Calculated properties

* bare rutile TiO2(110), reaction Ti(acnac)* + Hacnac(g) → Ti(acnac)2* + H* (on O) (acnac = 4-iminopent-2-en-2-olate) at a top Ti atom (originally bonded to 5 O), 1.15 nm² cell: RPBE//r2SCAN+rVV10 (remark: not checked against measurements; a state may be metastable; crowded by its periodic images; sensitive to the slab's thickness) reaction energy of the ligand's uptake 0.47 eV
* GaF3(01-12) surface with one added formula unit of GaF3, reaction Ga(NMe2)* + F* + Ga(NMe2)3(g) → Ga(NMe2)2* + GaF(NMe2)2(g) at the added Ga atom (originally bonded to 6 F), surface area of 2.01 nm² per cell: RPBE//r2SCAN+rVV10 (remark: not checked against measurements; a state may be metastable) reaction energy of the ligand's uptake -0.56 eV
* 6-coordinate surface site on α-AlF3(01-12), reaction Al* + F* + SiCl4(g) → AlCl* + SiFCl3(g) at a top Al atom (originally bonded to 6 F), surface area of 1.92 nm² per cell: HSE06-D3(BJ)//r2SCAN+rVV10 (remark: not checked against measurements) reaction energy of the ligand's uptake -0.18 eV
* fluorinated bixbyite In2O3(111) with 3.4 F/nm², reaction InI2* + F* + SiI4(g) → InI3* + SiFI3(g) at a top In atom (originally bonded to 3 O and 3 F), surface area of 1.78 nm² per cell: r2SCAN+rVV10 (remark: not checked against measurements; a state may be metastable) reaction energy of the ligand's uptake -0.89 eV
* 5-coordinated surface site of ScF3 (100), reaction Sc(CH3COO)* + F* + CH3COOH(g) → Sc(CH3COO)2* + HF(g) at a top Sc atom (originally bonded to 5 F), surface area of 1.62 nm² per cell: rev-vdW-DF2//r2SCAN+rVV10 (remark: not checked against measurements; a state may be metastable; includes a rearrangement of the surface) reaction energy of the ligand's uptake -0.04 eV
* (111) facet of SrF2, reaction Sr* + F* + NH3(g) → Sr(NH2)* + HF(g) at a top Sr atom (originally bonded to 7 F), surface area of 1.29 nm² per cell: rev-vdW-DF2//r2SCAN+rVV10 (remark: not checked against measurements) reaction energy of the ligand's uptake 1.98 eV
* bare bixbyite Y2O3(111), reaction Y(OCH3)2* + CH3OH(g) → Y(OCH3)3* + H* (on O) at a top Y atom (originally bonded to 5 O), 1.94 nm² cell: ωB97M-V//r2SCAN+rVV10 (remark: not checked against measurements) reaction energy of the ligand's uptake -2.04 eV
* (001) facet of SnF4, reaction Sn* + F* + CH3COOH(g) → Sn(CH3COO)* + HF(g) at a top Sn atom (originally bonded to 6 F), surface area of 1.65 nm² per cell: ωB97M-V//r2SCAN+rVV10 (remark: not checked against measurements) reaction energy of the ligand's uptake -0.26 eV
* β-ZrF4(100) plus one ZrF4 formula unit, reaction ZrI2* + F* + HI(g) → ZrI3* + HF(g) at the added Zr atom (originally bonded to 6 F), surface area of 1.54 nm² per cell: HSE06-D3(BJ)//r2SCAN+rVV10 (remark: not checked against measurements) reaction energy of the ligand's uptake 0.22 eV
* CaF2(111), reaction CaBr* + F* + HBr(g) → CaBr2* + HF(g) at a top Ca atom (originally bonded to 7 F), 1.52 nm² cell: rev-vdW-DF2//r2SCAN+rVV10 (remark: not checked against measurements; a state may be metastable) reaction energy of the ligand's uptake -0.03 eV
* β-ZrF4(100) plus one ZrF4 formula unit, reaction Zr(CH3COO)3* + F* + CH3COOH(g) → Zr(CH3COO)4* + HF(g) at the added Zr atom (originally bonded to 6 F), surface area of 1.54 nm² per cell: r2SCAN+rVV10 (remark: not checked against measurements; a state may be metastable; crowded by its periodic images) reaction energy of the ligand's uptake 0.04 eV
* (10-14) facet of CoCl2, reaction Co(OH)* + Cl* + H2O(g) → Co(OH)2* + HCl(g) at a top Co atom (originally bonded to 5 Cl), surface area of 1.49 nm² per cell: RPBE//r2SCAN+rVV10 (remark: not checked against measurements; a structure isn't fully relaxed) reaction energy of the ligand's uptake 0.39 eV